DFT results

formula; case; functional; remark; EA (Arrhenius) for volatile product desorption at 250 °C [eV]; log10 of the pre-exponential of the product desorption step in s⁻¹ at 250 °C; log10 k_des (k_des in s⁻¹) for the gaseous product at 250 °C
clean (0001) surface of ruthenium; "reaction [C6H17N2Si]* + Ru(PhEt)(Et-chd) → [C6H17N2Si]Ru(PhEt)* + Et-chd (Ru(PhEt)(Et-chd) = (1-ethyl-1,4-cyclohexadiene)(ethylbenzene)ruthenium) at a full inhibitor layer of bis(dimethylamino)dimethylsilane (bound by SiMe2(NMe2)2 → SiC6H17N2* + ½ H2; 1.9 per nm²), 1.57 nm² cell, gas at 10 Pa"; transition-state theory on r²SCAN+rVV10; "not checked against measurements; the separated products may be too high; with estimated vibrations"; 0.83; 13.4; 5.4